{"formula": "cubic yttria", "case": "complex of a hafnium-for-yttrium substitution and a hafnium-for-yttrium substitution (Hf_Y–Hf_Y), defect charge 0, Y site with CN = 6, host d(Y–O) = 2.25–2.33 Å", "xc": "r2SCAN", "remark": "such values missed their lab check, which had only other elements", "initial-state Y 3d binding-energy shift from the perfect crystal (one atom 2.9 Å from the defect's centre) [eV]": 0.21, "initial-state Y 3d binding-energy shift from the perfect crystal (one atom 5.0 Å from the defect's centre) [eV]": 0.08, "initial-state Y 3d binding-energy shift from the perfect crystal (one atom 5.7 Å from the defect's centre) [eV]": -0.23}
{"formula": "amorphous In-Ga-Zn oxide (In:Ga:Zn = 3:1:1)", "case": "O atom (bonded to 1 In, 1 Ga and 1 Zn; 2.78 Å from the defect) at an O vacancy (charge +2; the missing O was bonded to 2 In and 2 Zn; nearest metals In at 2.0 Å, In at 2.2 Å, Zn at 2.6 Å, Zn at 2.9 Å and Zn at 3.1 Å)", "xc": "r2SCAN", "remark": "such values missed their lab check; a learned potential made the glass; includes a lasting rearrangement of the glass; the sign means little, as η is near 1", "quadrupole coupling C_Q of ¹⁷O [MHz]": 4.42, "field-gradient asymmetry η": 0.90}
{"formula": "ClF3 adsorbed on fluorinated rutile SnO2(110) with 4.7 terminal and 4.7 bridging F per nm²", "case": "molecularly adsorbed at 0.78 per nm²", "xc": "r2SCAN+rVV10", "deformation energy of the surface [eV]": 0.91, "deformation energy of the adsorbate [eV]": 0.51, "interaction energy of the deformed adsorbate and surface [eV]": -1.95, "nonlocal dispersion term of the adsorption energy [eV]": -0.25, "zero-point energy change on adsorption [eV]": 0.04, "highest harmonic wavenumber of the adsorbate [cm-1]": 744}
{"formula": "CdSe", "sg": "P63mc", "case": "wurtzite structure, in tension along [10-10], other stresses relaxed", "xc": "PBEsol", "remark": "not checked against measurements", "engineering tensile strain at the peak stress [%]": 20}
{"formula": "amorphous InGaZnO4 with 6.9 OH per nm²", "case": "band of the bend of OH bonded to two Zn (mixed with the twist of SiH2 bonded to two O; torsion of OH bonded to Si; the higher in wavenumber of 2 such; one mode per cell) at the reacting site after the step O-SiH2(NEt2)* + H2O → O-SiH2(OH)* + HNEt2 (earlier: SiH2(NEt2)2 binds at O-H and loses NEt2 as HNEt2), 1.2 nm² cell", "xc": "rev-vdW-DF2", "remark": "such values missed their lab check in r2SCAN+rVV10; one small patch, and a learned potential made the glass; the product may have lower forms", "harmonic wavenumber [cm-1]": 781}
{"formula": "Q³ α-cristobalite SiO2(101) surface (4.9 SiOH nm⁻²)", "case": "band of the torsion of OH bonded to Hf (one mode per cell) at the reacting site before the step O-Hf(C5H5)(NMe2)(OH)* + H2O → O-Hf(C5H5)(OH)2* + HNMe2 (earlier: HfCp(NMe2)3 binds at O-H and loses NMe2 as HNMe2, then H2O replaces the grafted group's NMe2 with OH, releasing HNMe2), supercell cross-section 1.6 nm²", "xc": "r2SCAN+rVV10", "remark": "not checked against measurements; less sure, as it couples to atoms that were held", "infrared intensity (per cell, field normal to the surface) [km/mol]": 45}
{"formula": "zinc-blende ZnS", "sg": "No. 216", "case": "complex of a sodium-for-zinc substitution and a vacant zinc site (Na_Zn–Va_Zn), q = -1", "xc": "r2SCAN", "remark": "such values missed their lab check, which had only other elements", "initial-state S 2p binding-energy shift from the perfect crystal (one atom 2.2 Å from the defect's centre) [eV]": 0.39, "initial-state S 2p binding-energy shift from the perfect crystal (mean over 2 atoms 2.9 Å from the defect's centre, the lower in value of 2 sorts there) [eV]": -1.22, "initial-state S 2p binding-energy shift from the perfect crystal (mean over 2 atoms 2.9 Å from the defect's centre, the higher in value of 2 sorts there) [eV]": -1.15, "initial-state Zn 2p binding-energy shift from the perfect crystal (mean over 2 atoms 3.3 Å from the defect's centre) [eV]": -0.65, "initial-state S 2p binding-energy shift from the perfect crystal (one atom 3.6 Å from the defect's centre) [eV]": 0.54, "initial-state S 2p binding-energy shift from the perfect crystal (one atom 3.8 Å from the defect's centre) [eV]": -0.52}
{"formula": "4H-SiC(11-20) with 7.5 Cl per nm² adsorbed onto the initially bare surface", "case": "1.07 nm^2 surface supercell", "xc": "r2SCAN+rVV10", "remark": "from a provisional projection", "mean ICOHP of the intact back bonds to C before the modification (surface Si bonded to 1 Cl of the added atoms) [eV]": -8.54, "mean ICOHP of the intact back bonds to C after the modification (surface Si bonded to 1 Cl of the added atoms) [eV]": -7.48}
{"formula": "gaseous SiF3(O2CH)", "case": "name: trifluoro(formato)silane", "xc": "binary-encounter-Bethe (BEB) theory on G0W0 levels//ωB97X-D3(BJ)", "remark": "not checked against measurements", "total electron-impact ionization cross section at 15 eV [Å²]": 0.217, "total electron-impact ionization cross section at 20 eV [Å²]": 1.41, "total electron-impact ionization cross section at 30 eV [Å²]": 4.56, "total electron-impact ionization cross section at 50 eV [Å²]": 8.04, "total electron-impact ionization cross section at 70 eV [Å²]": 9.48, "total electron-impact ionization cross section at 100 eV [Å²]": 10.1}
{"formula": "Al(CH3CH(CH2)CH3)2Cl on an Al-terminated D0₂₃-ZrAl3(110) slab", "xc": "detailed balance with unit sticking on r2SCAN+rVV10//rev-vdW-DF2", "remark": "the same calculation in rev-vdW-DF2 missed its lab check on binding energies; some starts fell apart, so it may be short-lived", "log10 of the desorption rate constant in s⁻¹ (200 °C)": 0.7, "log10 of the desorption rate constant in s⁻¹ (300 °C)": 3.8, "log10 of the desorption rate constant in s⁻¹ (400 °C)": 6.0}
{"formula": "indium(III) phosphide", "case": "phosphorus on the indium site (P_In), charge 0, C3v symmetry, local vibrational mode: the 2nd highest of 6, mostly of atoms other than the defect's P, 2-fold degenerate, in a phonon gap", "xc": "HSE06 at r2SCAN's lattice", "remark": "its lab check passed, but had no case like this", "harmonic wavenumber (64-site cell, one k-point) [cm-1]": 282}
{"formula": "fluorinated monoclinic HfO2(001), with 7.6 bridging F per nm², then modified (added HF: 0.9 per nm²)", "case": "recoil ejection of HfF3 from the surface, kick along the outward normal to the group HfF3 as a whole with ligands that it shared with its neighbours, which has 4 Hf-O and 2 F-Hf bonds to the surface and whose Hf lies 1.74 Å below the highest atom, 1.06 nm² cell at 0 K", "xc": "RPBE on r2SCAN geometries", "remark": "not checked against measurements", "frozen-atom removal energy (to take neutral HfF3 far away with every atom frozen) [eV]": 10.99}
{"formula": "Ge/Si(001)-2×1 with its top layer made of Ge and nothing else adsorbed", "case": "reaction AsH* → As* + H* (decomposition of an adsorbed fragment; the group's H moves to a surface Ge atom that is two bonds from its site) bridging the two atoms of one dimer (Ge and Ge), slab area 2.36 nm² per cell", "xc": "RPBE//r2SCAN+rVV10", "remark": "r2SCAN+rVV10 missed its lab check on barriers; the path was followed in a higher electronic state", "activation barrier [eV]": 0.96, "reverse barrier [eV]": 0.48}
{"formula": "aluminum nitride", "case": "complex of a lithium-for-aluminum substitution and a magnesium-for-aluminum substitution (Li_Al–Mg_Al), charge 0, spin 3/2, about Cs symmetry, nucleus: N with 3 Al at 1.86 to 1.87 Å and 1 Li at 2.03 Å, 3.08 Å from the atom with the most spin", "xc": "r2SCAN on HSE06 geometries", "remark": "in a test radical the isotropic part was over 25% off the all-electron value", "isotropic ¹⁴N hyperfine coupling a [MHz]": 7.42, "axial ¹⁴N hyperfine coupling b (A∥ = a + 2b) [MHz]": 2.92}
{"formula": "the reaction HCHO* → CH2* + O* on Ru(0001) precovered with 1.3 PhEt per nm²", "case": "1.59 nm² cell, PhEt: ethylbenzene", "xc": "harmonic transition-state theory on optB88-vdW//rev-vdW-DF2", "remark": "the same calculation in rev-vdW-DF2 missed its lab check on clean surfaces' barriers; any barrier to entering the layer is left out", "log10 of the reaction probability per collision from the gas (300 °C, if the layer doesn't block it)": -0.1}
{"formula": "adsorbate-free Cu (100) facet", "case": "intact adsorbed N2O, adsorbed at a surface density of 0.99 × 10¹⁴ per cm²", "xc": "r2SCAN on r2SCAN+rVV10 geometries", "remark": "at best metastable, as a reacted form is lower", "work function with the adsorbate [eV]": 5.07}
{"formula": "C vacancy with added 4 H near the interface of SiO2 on the polar faces of 4H-SiC", "case": "3.8 Å deep in 4H-SiC, interface 1, Si-face (0001) 4H-SiC/SiO2", "xc": "r2SCAN", "remark": "one site in one model; a metastable level in HSE06; the same calculation in HSE06 missed its lab check", "transition level above valence band of 4H-SiC (+2/+1) [eV]": 1.04}
{"formula": "wurtzite GaN", "sg": "P63mc", "case": "P on N's site next to a vacancy of N, charge 0, Cs symmetry", "xc": "PBEsol at r2SCAN's lattice", "mean distance from P to 4 Ga neighbours (for the defect's P) [Å]": 2.233}
{"formula": "Al3O3N (amorphous)", "case": "reaction Al-N + NH3 → Al-NH2 + H-N of one molecule with one Al-N bond, scission of one typical 1.91 Å bond, first shell of attacked Al: 1 O + 3 N, of departing N: 4 Al, Al–N–Al angles involving this bond 87°, 113° and 114°", "xc": "PBE0-D3(BJ) on r2SCAN+rVV10 geometries", "remark": "not checked against measurements; a learned potential made the glass; other bonds change too; the search is unsure in glasses with a metal", "energy of the molecule beside the bond before it reacts (relative to the free gas and the empty glass) [eV]": 1.71}
{"formula": "gaseous HgI2 in the saturated vapor over solid HgI2", "case": "layered form in space group P42/nmc, primitive cell containing 8 formula units", "xc": "r2SCAN-D4//rev-vdW-DF2", "remark": "the same calculation in rev-vdW-DF2 missed its lab check on differences between like compounds; melting and decomposition are ignored", "mole fraction (at the temperature where the vapor pressure is 1 Torr)": 1}
{"formula": "the reaction CH3CH2I* → CH2CH2I* + H* on Mo(110) precovered with 5.3 I per nm²", "case": "1.12 nm² cell", "xc": "harmonic transition-state theory on RPBE//rev-vdW-DF2", "remark": "the barrier may be too high, as the path starts above the reactants' lowest state; any barrier to entering the layer is left out; the saddle is mainly another motion than the bond's breaking; further bonds break past the saddle", "log10 of the reaction probability per collision from the gas (300 °C, if the layer doesn't block it)": -13.8}
{"formula": "amorphous multicomponent oxide with In, Ga and Zn cations in a mole ratio of 4:2:3", "case": "mean spectrum of 48 random O atoms, 1 eV-broadened spectrum of the pristine material, energy-calibrated to the exp. ZnO peak", "xc": "LAK with a full core hole on r2SCAN geometries", "remark": "not checked against measurements; a learned potential made the glass", "peak cross-section of the O K-edge absorption (the only peak) [Mb]": 0.87}
{"formula": "a-HfO2 between two TiN(001) contacts", "case": "Hf atom (bonded to 2 N at 2.01 to 2.15 Å and 4 O at 2.08 to 2.25 Å; bonded to the added N; 2.2 Å into the amorphous HfO2 from the electrode's outer plane) at N on O's site (2.4 Å into the amorphous HfO2 from the electrode's outer plane) in a stack", "xc": "PBEsol ΔSCF on r2SCAN geometries", "remark": "atoms' shifts narrowly missed their lab check; one small model of the interface; the stack has a lower, rebuilt form; includes a wider rearrangement of the stack; a final state screened by an electron from the metal, up to 1 eV under the poorly screened one; the frozen core made Hf's shifts 21% too large in test molecules", "core-level Hf 4f binding-energy shift (relative to the same atom without the defect) [eV]": -1.53, "initial-state part of the Hf 4f shift (relative to the same atom without the defect) [eV]": -1.04, "final-state (screening) part of the Hf 4f shift (relative to the same atom without the defect) [eV]": -0.49}
{"formula": "alpha-aluminum oxide", "case": "complex of a germanium-for-aluminum substitution and an yttrium-for-aluminum substitution (Ge_Al–Y_Al), charge 0, spin 1/2, about C3 symmetry, nucleus: Al with 6 O at 1.84 to 1.99 Å, 3.49 Å from the atom with the most spin, mean of 3 alike", "xc": "HSE06", "remark": "this charge is never the stable one", "quadrupole coupling eQVzz/h of ²⁷Al [MHz]": -3.31, "field-gradient asymmetry η": 0.71, "net spin on the atom (in its Voronoi cell) [electrons]": 0.002, "net p spin on the atom (in its PAW sphere) [electrons]": 0.001, "net d spin on the atom (in its PAW sphere) [electrons]": 0.001}
{"formula": "hexagonal tantalum disilicide", "sg": "No. 180", "case": "isolated 0.87 nm thick (0001) slab, thickness of 4 atomic planes", "xc": "PBEsol on rescaled r2SCAN geometries", "density of states at the Fermi level [states/(eV atom)]": 0.668}
{"formula": "Ge(100)-(2×1)-H with singly H-terminated dimer atoms", "case": "reaction Ge-H* + AlMe2(OiPr) → Ge-Me* + AlHMe(OiPr) (ligand's swap with surface hydrogen), periodic surface cell, 1.28 nm²", "xc": "rev-vdW-DF2//r2SCAN+rVV10", "remark": "not checked against measurements", "activation barrier (from the adsorbed state) [eV]": 1.06, "transition-state energy (relative to the separated reactants) [eV]": 0.52, "reverse barrier (from the adsorbed products) [eV]": 0.84, "overall barrier (largest rise from any state to a later one, desorption included) [eV]": 1.06}
{"formula": "cubic zirconium mononitride", "sg": "No. 225", "case": "Ar bound to the N vacancy, Ar adjacent to 6 Zr and 12 N, E_f(vacancy) included, reference states: Ar gas for the solute, pure N for the removed atom", "xc": "r2SCAN+rVV10 on rescaled r2SCAN geometries", "remark": "not checked against measurements", "solution energy (without zero-point energy) [eV]": 11.67, "solution energy (with zero-point energy from r2SCAN) [eV]": 11.71}
{"formula": "bond cleavage in CH3CH2OH* to yield CH3CHOH* and H* on Ir(111) with an acetylacetonate adlayer of 3.1 ligands nm⁻²", "case": "1.61 nm² cell, acac: acetylacetonate", "xc": "harmonic transition-state theory on RPBE//rev-vdW-DF2", "remark": "the layer has a lower arrangement that the search missed; the search may have missed a lower arrangement of the layer; the reactant is unbound in this method, so this means little", "log10 of the forward rate constant in s⁻¹ (200 °C)": 3.6, "log10 of the forward rate constant in s⁻¹ (300 °C)": 5.3, "log10 of the forward rate constant in s⁻¹ (400 °C)": 6.5}
{"formula": "slab of Si(110) whose top-layer atoms are each capped with one H", "case": "etch step (*Si)(*SiH)2SiCl + Cl2(g) → (*SiH)2SiCl2 + *SiCl (Cl2 breaking the Si-Si back bond), supercell cross-section 1.25 nm²", "xc": "r2SCAN+rVV10", "remark": "its k-points omit Γ, so the gap may be too wide", "computed gap of the thin slab with its surface states (before the step) [eV]": 2.08, "computed gap of the thin slab with its surface states (after the step, with any gaseous product gone) [eV]": 2.09}
{"formula": "amorphous indium gallium oxide with an atomic In:Ga ratio of 1:2", "case": "mean spectrum of 8 random O atoms, melt-quench model no. 1, without defects, 1 eV smearing, energy calibration from the experimental ZnO peak position", "xc": "LAK with a full core hole on r2SCAN geometries", "remark": "not checked against measurements; a learned potential made the glass", "peak cross-section of the O K-edge absorption (the only peak) [Mb]": 1.08}
{"formula": "amorphous In-Zn oxide (In:Zn = 1:2)", "case": "Zn atom (bonded to 4 O at 1.97 to 2.08 Å), defect-free, quenched sample 4", "xc": "HSE06 on r2SCAN geometries", "remark": "such values missed their lab check; a learned potential made the glass", "quadrupole coupling C_Q of ⁶⁷Zn [MHz]": -18.7}
{"formula": "zircon (ZrSiO4)", "case": "titanium in an interstitial position (Ti_i)", "xc": "G0W0 from r2SCAN + r2SCAN relaxation energies", "remark": "a lower state may be missing; less sure for a partly filled d or f shell; an unsure finite-size correction; the host's gap may be too narrow; not converged with the cell's size; not checked against measurements", "transition level above valence band (+4/+3) [eV]": 2.33}